formula	symmetry	case	theory	remark	result
Ca2SnF8	C2/m	-	SevenNet-0 (machine-learned potential)	-	bulk modulus B_0 57 GPa
HfPd₆Zn	P4/mmm, No. 123	+0.75% biaxial strain in the (001) plane	r2SCAN	-	a-axis length 3.974 Å; lattice parameter c 7.722 Å; density ρ 12.01 g/cm3; average nearest-neighbor distance 2.759 Å; d_min(Hf–first shell) 2.793 Å; d_max from Hf to its first coordination shell 2.810 Å
AgGa3As2Se2	P-4m2	-	PET-MAD-S 1.6+D3(BJ) (machine-learned potential)	-	mean atomic volume 23.5 Å3/atom
ordered Sc₀.₅Al₀.₅N	P4̄m2, No. 115	at 4 GPa	vdW-DF2	-	mean atomic volume 12.9 Å3/atom
BaCdAl	I4/mmm	-	r2SCAN	-	minimum optical phonon frequency ω_min at the Γ point (imaginary modes negative) 68.10 cm^-1
Ti₂Ge₂O₇	C2/m, No. 12	-	PBEsol+SOC	-	net magnetic moment μ 0.05 μ_B/atom
HfZr₃Se₆Te₂	P3m1, No. 156	-1.5% biaxial strain in the (0001) plane	r2SCAN+D3(BJ)	-	strain along the (0001) plane normal 0.679 %
Ti₄CoNi₇	P2/m, No. 10	-	PET-OMat-S (machine-learned potential)	-	bulk modulus B_0 186 GPa
SnPbGe2CSi3	Pm	-	MACE-MPA-0 (machine-learned potential)	doubtful: it relaxed to a cell whose proportions differ from the given one's by over 8%	mean atomic volume 22.0 Å3/atom
In4PBi2Sb	P-4m2	-	HSE06	-	enthalpy of formation -0.12 eV atom⁻¹
YZr₂Au	P4mm, No. 99	on the lattice of YZr2Ni	PBEsol	-	300 K lattice-scattering resistivity in the basal plane 49.60 uOhm cm; 300 K lattice-scattering resistivity along c 59.08 uOhm cm; λ_ep 0.778; mean free path l_e of conduction electrons at room temperature 2.833 nm
LaPO₃	R3m, No. 160	-	MS2	doubtful	conduction-band effective mass 2.30 m0
LiMgRhH6	F-43m	-	r2SCAN+SOC	-	mean atomic volume 7.9 Å3/atom
CdMn₂ZrO₆	R3, No. 146	-	MACE-MPA-0 (machine-learned potential)	-	bulk modulus B_0 143 GPa
TiRhSi	Pnma, No. 62	-	r2SCAN	-	bulk modulus B_0 202 GPa
Zr₂AgGa	Pmm2, No. 25	-	TM	-	DOS within ~0.2 eV of E_F 0.675 states/eV per atom; average Fermi velocity 3.018 10⁵ m/s